Computed values

Crystal, Space group, System, Theory, Remark, Minimum stable charge q_min [e]
ordered Sc0.125Al0.875N, No. 8, "Bi dopant on a Sc site, atomically ordered alloy", r²SCAN with HSE06 band edges, a charge may not be stable, -2
disilicon dinitride oxide, No. 36, Ag dopant on a Si site, DFT-HSE06, a charge may not be stable; the carriers may be the host's own; a further charge may be stable, -5
C-type scandium sesquioxide, -, interstitial F atom, r²SCAN with HSE06 band edges, a lower state may be missing; a further charge may be stable, -1
Dy2O3, Ia-3, interstitial Fe, DFT-HSE06, a lower state may be missing; a charge may not be stable; this method missed its lab check, -1
ferroelectric lithium metatantalate, -, Ag dopant on a Ta site, DFT-HSE06, a further charge may be stable, -4
ordered Ga0.5Al0.5Sb, No. 115, "Pt dopant on an Al site, atomically ordered alloy", r²SCAN+rVV10 with HSE06 band edges, a charge may not be stable; a further charge may be stable, -2
zinc-blende ZnS, -, Ba dopant on a Zn site, DFT-HSE06, -, 0.00
rhombohedral yttrium oxide fluoride, -, Cd dopant on an Y site, DFT-HSE06, a charge may not be stable; the carriers may be the host's own; a further charge may be stable; not checked against measurements, -4
cristobalite-like germanium(IV) selenide, No. 122, Au dopant on a Ge site, DD-RSH-CAM, -, -3